Computed values

* WC-type NbN, (11-20) facet, 5.9-Å-thick slab: PET-OMAD-S (machine-learned potential) surface energy 2.80 J/m²
* cubic GaSb, (110) facet, 11.0-Å-thick slab: PBE surface energy 0.46 J/m²
* GeSc2Se2Te2 (space group Imm2), (100) facet, 8.4-Å-thick slab: optB88-vdW surface energy 0.41 J/m²
* MgZn2S2Se (space group I-4m2), (100) facet, 8.0-Å-thick slab: PBE surface energy 0.42 J/m²
* PtInSn (space group Pmmn), (010) facet, 4.5-Å-thick slab: MACE-MPA-0 (machine-learned potential) surface energy 0.66 J/m²
* alpha-Zr (space group P63/mmc), (0001) surface, 12.8 Å film: PBEsol surface energy 1.75 J/m² [measured: Zr (α (hcp), P63/mmc): mean surface energy = 1.9 J/m²]
* moncheite (PtTe2), (10-10) facet, 10.5-Å-thick slab: PBE surface energy 0.50 J/m²
* Ti4AgCu (space group P4/mmm), (110) surface, 4.1 Å film: optB88-vdW (remark: doubtful: it includes the strain energy of another functional's geometry) surface energy 1.94 J/m²
* LaMn2Si2 (space group I4/mmm), (101) facet, 3.7-Å-thick slab: PBEsol surface energy 2.00 J/m²
* Ni2TlS2 (space group I4/mmm), (101) facet, 7.1-Å-thick slab: PET-MAD-S 1.6 (machine-learned potential) surface energy 0.43 J/m²
* NbCo3 (space group P63/mmc), (0001) surface, 8.3 Å film: PBE surface energy 2.67 J/m²
* PtNiSi2 (space group Pmn21), (100) facet, 3.5-Å-thick slab: PBE surface energy 1.53 J/m²
* NiHI (space group P63/mmc), (11-20) surface, 11.1 Å film: vdW-DF surface energy 0.32 J/m²
* PdNiSi2 (space group Pmc21), (010) facet, 17.5-Å-thick slab: r2SCAN (remark: doubtful: it includes the strain energy of another functional's geometry) surface energy 1.85 J/m²
* TiZr (space group Pmmn), (100) facet, 7.6-Å-thick slab: EAM (force field) surface energy 1.56 J/m²
* PtNiGe2 (space group Pmc21), (110) facet, 12.4-Å-thick slab: PET-OMat-S (machine-learned potential) surface energy 0.92 J/m²